PBEsol on HSE06 geometries run on monoclinic HfO2 in P21/c, Lu on Hf's site next to Ti on Hf's site, charge +2, spin 3/2, about C1 symmetry, nucleus: Lu with 7 O at 2.14 to 2.29 Å, part of the defect, 3.89 Å from the atom with the most spin (remark: the isotropic part lacks core polarization) finished: Fermi contact hyperfine coupling of ¹⁷⁵Lu = -6.66 MHz, anisotropic ¹⁷⁵Lu hyperfine constant b (A∥ = a + 2b) = 0.73 MHz